{"formula": "Al1 O3 V1", "sg": "R3c, No. 161", "case": "(0001) surface", "xc": "DFT-r2SCAN", "remark": "may be polar", "E_surf [J/m²]": 1.63}
{"formula": "Cr2B", "sg": "I4/mcm", "xc": "DFT-r2SCAN", "shear modulus μ [GPa]": 205, "elastic modulus (E) [GPa]": 504}
{"formula": "CuZr4Te8", "sg": "F-43m", "xc": "DFT-r2SCAN", "enthalpy of formation [eV per atom]": -0.95}
{"formula": "antiperovskite La₃AlN", "xc": "DFT-r2SCAN", "dω/dP of the highest-frequency Γ-point mode [cm⁻¹ per GPa]": 7.67, "Gruneisen parameter of the highest-frequency Gamma-point phonon": 1.75, "lowest mode Grüneisen parameter among Γ-point phonons above 50 cm⁻¹": -0.62, "bulk modulus under hydrostatic pressure [GPa]": 69, "highest Γ-point phonon frequency without LO–TO splitting [cm⁻¹]": 303}
{"formula": "O9 Sc4 Sr3", "sg": "R3, No. 146", "xc": "DFT-HSE06", "computed bandgap energy [eV]": 5.07}
{"formula": "AsTeSe", "sg": "C2/m", "xc": "DFT-HSE06", "computed Eg (direct) [eV]": 0.44, "computed band gap in the presence of spin-orbit coupling [eV]": 0.23}
{"formula": "Ga4 O8 Sn1", "sg": "C2/m, No. 12", "case": "(010) surface", "xc": "r2SCAN+rVV10", "depth of the valence band maximum below the vacuum level in semilocal DFT [eV]": 7.25, "electron affinity Eea calculated with a semilocal XC functional [eV]": 4.32}
{"formula": "Cu1 Li1 Te1", "sg": "F4̄3m, No. 216", "case": "neutral missing copper atom", "xc": "r2SCAN+rVV10", "vacancy-induced change in total magnetic moment [Bohr magnetons]": 0.00}
{"formula": "LiCo3O6", "sg": "C2/m", "xc": "DFT-r2SCAN", "shear modulus μ [GPa]": 45, "elastic modulus (E) [GPa]": 115}
{"formula": "N2 Sc3 Si1", "sg": "P6₃/mmc, No. 194", "case": "(101̄1) surface", "xc": "DFT-r2SCAN", "E_surf [J/m²]": 1.63}
{"formula": "Ga5 V2", "sg": "P4/mbm, No. 127", "case": "(401) surface", "xc": "DFT-r2SCAN", "E_surf [J/m²]": 1.59}
{"formula": "Ba12TiRu3O28", "sg": "P1", "xc": "DFT-HSE06", "computed bandgap energy [eV]": 0.37}
{"formula": "Rh2 Si9 Sr1", "sg": "C2/c, No. 15", "xc": "DFT-r2SCAN", "magnetization M [μ_B/atom]": 0.00}
{"formula": "Ca1 Ga1 La1", "sg": "P6₃/mmc, No. 194", "xc": "r2SCAN+rVV10", "shear modulus μ [GPa]": 30, "elastic modulus (E) [GPa]": 73}
{"formula": "Cd1 Mg1 Se2", "sg": "Pna2₁, No. 33", "xc": "r2SCAN+U, scaled to measurement", "photoluminescence (PL) emission energy of divalent manganese from r2SCAN with a Hubbard U correction [eV]": 2.28}
{"formula": "Ag1 Pt4", "sg": "R3̄m, No. 166", "case": "(011̄2) surface", "xc": "DFT-r2SCAN", "E_surf [J/m²]": 1.61}